Q: What does transition-state theory on optB88-vdW//r²SCAN+rVV10 give for H2O adsorbed on a full inhibitor layer of butylphosphonic acid (bound by BuPO3H2 + OH* → PC4H10O3* + H2O; 3.3 per nm²) on amorphous HfO<sub>2</sub> film surface with an areal OH density of 6.7/nm² (1.19 nm² cell, gas at 10 Pa) (remark: r2SCAN+rVV10 missed its lab check on layers' densities and losses; includes a rearrangement of the surface; one patch of a glass that a learned potential made)?
A: The log10 of the equilibrium fractional coverage by the intact molecule, ignoring reactions (250 °C) is -5.3.

Task: estimate the transition-state theory on ωB97M-V//r²SCAN+rVV10 result for MoO2Cl2 adsorbed on a full inhibitor layer of acetylacetone (enol) (bound by Hacac + OH* → C5H7O2* + H2O; 3.0 per nm²), less one molecule per cell, on hydroxylated m-ZrO<sub>2</sub>(-111) surface (4.5 bridging OH/nm²) (1.33 nm² cell, gas at 10 Pa) (remark: not checked against measurements; the reference layer relaxed to a lower form; with estimated vibrations).
Answer: log10 of the equilibrium fractional coverage by the intact molecule, ignoring reactions (400 °C) -3.5

Q: What does transition-state theory on optB88-vdW//r²SCAN+rVV10 give for MoO2Cl2 adsorbed on a full inhibitor layer of butanethiol (bound by BuSH + OH* → C4H9S* + H2O; 5.2 per nm²) on amorphous InGaZnO4 with 6.9 OH per nm² (1.16 nm² cell, gas at 10 Pa) (remark: not checked against measurements; one patch of a glass that a learned potential made; the slab has a lower form; with estimated vibrations)?
A: The log10 of the equilibrium fractional coverage by the intact molecule, ignoring reactions (400 °C) is -9.3.

Task: estimate the transition-state theory on HSE06-D3(BJ)//r²SCAN+rVV10 result for methoxo(methyl)bis(methylcyclopentadienyl)hafnium adsorbed on a full inhibitor layer of acetylacetone (enol) (bound by Hacac + NH2* → C5H7O2* + NH3; 3.4 per nm²) on amorphous Si<sub>3</sub>N<sub>4</sub> with 4.3×10¹⁴ cm⁻² NH<sub>2</sub> and 4.3×10¹⁴ cm⁻² NH (1.16 nm² cell, gas at 10 Pa) (remark: not checked against measurements; one patch of a glass that a learned potential made; the slab has a lower form; with estimated vibrations).
Answer: log10 of the equilibrium fractional coverage by the intact molecule, ignoring reactions (250 °C) -7.8

Q: What does transition-state theory on rev-vdW-DF2//r²SCAN+rVV10 give for tricarbonyl(trimethylenemethane)ruthenium adsorbed on a full inhibitor layer of butylphosphonic acid (bound by BuPO3H2 → PC4H10O3* + ½ H2; 5.9 per nm²) on Mo(110) (clean surface) (1.54 nm² cell, gas at 10 Pa) (remark: not checked against measurements; with estimated vibrations)?
A: The log10 of the equilibrium fractional coverage by the intact molecule, ignoring reactions (250 °C) is -11.9.

Task: estimate the transition-state theory on r²SCAN+rVV10 result for SiH4 adsorbed on pristine Si<sub>0.5</sub>Ge<sub>0.5</sub>(100) with tilted dimers in a p(2×2) arrangement (1.22 nm² cell, gas at 10 Pa) (remark: not checked against measurements; one random arrangement of the alloy).
Answer: log10 of the equilibrium fractional coverage by the intact molecule, ignoring reactions (250 °C) -6.8

Q: What does transition-state theory on optB88-vdW//r²SCAN+rVV10 give for tricarbonyl(2,3-dimethylbutadiene)ruthenium adsorbed on a full inhibitor layer of pyridine (bound by pyridine → C5H4N* + ½ H2; 4.7 per nm²), less one molecule per cell, on Cu(111) (clean surface) (1.48 nm² cell, gas at 10 Pa) (remark: not checked against measurements; with estimated vibrations)?
A: The log10 of the equilibrium fractional coverage by the intact molecule, ignoring reactions (250 °C) is -4.9.

Q: What does transition-state theory on rev-vdW-DF2//r²SCAN+rVV10 give for Mo(CO)6 adsorbed on a full inhibitor layer of benzenethiol (bound by PhSH + OH* → C6H5S* + H2O; 2.7 per nm²) on amorphous Al<sub>2</sub>O<sub>3</sub> film surface with an areal OH density of 7.2/nm² (1.11 nm² cell, gas at 10 Pa) (remark: not checked against measurements; one patch of a glass that a learned potential made; the slab has a lower form; with estimated vibrations)?
A: The log10 of the equilibrium fractional coverage by the intact molecule, ignoring reactions (250 °C) is -6.1.

Task: estimate the transition-state theory on r²SCAN+rVV10 result for MoO2Cl2 adsorbed on a full inhibitor layer of butanal (bound by butanal → C4H7O* + H*; 3.8 per nm²) on clean TiSi<sub>2</sub>(001) with the C54 structure (1.57 nm² cell, gas at 10 Pa) (remark: not checked against measurements; other bonds change too; the reference layer relaxed to a lower form; the slab has a lower form; with estimated vibrations).
Answer: log10 of the equilibrium fractional coverage by the intact molecule, ignoring reactions (400 °C) -0.1

Q: What does transition-state theory on rev-vdW-DF2//r²SCAN+rVV10 give for tetrakis(dimethylamido)hafnium adsorbed on a full inhibitor layer of 3-hexyne (bound by hexyne → C6H9* + ½ H2; 3.4 per nm²) on W(110) (clean surface) (1.48 nm² cell, gas at 10 Pa) (remark: not checked against measurements; with estimated vibrations)?
A: The log10 of the equilibrium fractional coverage by the intact molecule, ignoring reactions (250 °C) is -10.1.

Task: estimate the transition-state theory on HSE06-D3(BJ)//r²SCAN+rVV10 result for bis(cyclopentadienyl)cobalt adsorbed on a full inhibitor layer of bis(dimethylamino)dimethylsilane (bound by SiMe2(NMe2)2 + H* → SiC4H12N* + C2H7N; 2.1 per nm²) on amorphous SiO<sub>2</sub> film surface with an areal OH density of 4.1/nm² (1.45 nm² cell, gas at 10 Pa) (remark: not checked against measurements; one patch of a glass that a learned potential made; the slab has a lower form; with estimated vibrations).
Answer: log10 of the equilibrium fractional coverage by the intact molecule, ignoring reactions (250 °C) -5.7

Q: What does transition-state theory on r²SCAN+rVV10 give for (1-ethyl-1,4-cyclohexadiene)(ethylbenzene)ruthenium adsorbed on a full inhibitor layer of butanethiol (bound by BuSH → C4H9S* + ½ H2; 5.7 per nm²), less one molecule per cell, on Ru(0001) (clean surface) (1.57 nm² cell, gas at 10 Pa) (remark: not checked against measurements; with estimated vibrations)?
A: The log10 of the equilibrium fractional coverage by the intact molecule, ignoring reactions (250 °C) is -8.3.

Q: What does transition-state theory on optB88-vdW//r²SCAN+rVV10 give for (2,4-dimethylpentadienyl)(ethylcyclopentadienyl)ruthenium adsorbed on a full inhibitor layer of butanal (bound by butanal → C4H7O* + ½ H2; 5.6 per nm²) on clean TiN(100) (1.78 nm² cell, gas at 10 Pa) (remark: not checked against measurements; with estimated vibrations)?
A: The log10 of the equilibrium fractional coverage by the intact molecule, ignoring reactions (250 °C) is -7.6.

Task: estimate the transition-state theory on HSE06-D3(BJ)//r²SCAN+rVV10 result for MoCl5 adsorbed on a full inhibitor layer of butylphosphonic acid (bound by BuPO3H2 + OH* → PC4H10O3* + H2O; 4.7 per nm²) on amorphous Ta2O5 with 4.7 OH per nm² (1.27 nm² cell, gas at 10 Pa) (remark: not checked against measurements; one patch of a glass that a learned potential made; the slab has a lower form; with estimated vibrations).
Answer: log10 of the equilibrium fractional coverage by the intact molecule, ignoring reactions (400 °C) -8.2

Task: estimate the transition-state theory on optB88-vdW//r²SCAN+rVV10 result for tetrakis(dimethylamido)hafnium adsorbed on amorphous Si<sub>2</sub>N<sub>2</sub>O with surface coverages of 1.7 nm⁻² for NH<sub>2</sub>, 3.4 nm⁻² for OH and 3.4 nm⁻² for NH (1.18 nm² cell, gas at 10 Pa) (remark: not checked against measurements; crowded by its periodic images; one patch of a glass that a learned potential made; the adsorbed molecule has a nearly broken bond; the slab has a lower form).
Answer: log10 of the equilibrium fractional coverage by the intact molecule, ignoring reactions (250 °C) -7.7

Q: What does transition-state theory on HSE06-D3(BJ)//r²SCAN+rVV10 give for tetrakis(dimethylamido)titanium adsorbed on a full inhibitor layer of butanethiol (bound by BuSH + OH* → C4H9S* + H2O; 2.7 per nm²), less one molecule per cell, on amorphous TiO<sub>2</sub> film surface with an areal OH density of 4.1/nm² (1.46 nm² cell, gas at 10 Pa) (remark: not checked against measurements; one patch of a glass that a learned potential made; with estimated vibrations)?
A: The log10 of the equilibrium fractional coverage by the intact molecule, ignoring reactions (250 °C) is -1.4.

Q: What does transition-state theory on HSE06-D3(BJ)//r²SCAN+rVV10 give for MoO2Cl2 adsorbed on amorphous WO<sub>3</sub>, OH coverage 4.1 nm⁻² (native WOx model) (1.46 nm² cell, gas at 10 Pa) (remark: not checked against measurements; one patch of a glass that a learned potential made)?
A: The log10 of the equilibrium fractional coverage by the intact molecule, ignoring reactions (250 °C) is -5.4.

Q: What does transition-state theory on optB88-vdW//r²SCAN+rVV10 give for SiHCl3 adsorbed on Si(100)-(2×1), with one H on each dimer atom (1.18 nm² cell, gas at 10 Pa) (remark: not checked against measurements)?
A: The log10 of the equilibrium fractional coverage by the intact molecule, ignoring reactions (250 °C) is -8.6.